Computed values

## initially bare TiN(100), then modified (N replaced by O: 8.4 per nm²), recoil ejection of Ti from the surface, kick along the outward normal to the Ti atom, which has 2 Ti-N and 3 Ti-O bonds to the surface and lies 0.36 Å below the highest atom, 0.71 nm² cell at 0 K, one trajectory after a recoil of 6.922 eV
r2SCAN molecular dynamics results
Ti kinetic energy perpendicular to the surface at 111.95 fs: 0.80 eV
Ti kinetic energy perpendicular to the surface at 142.83 fs: 0.60 eV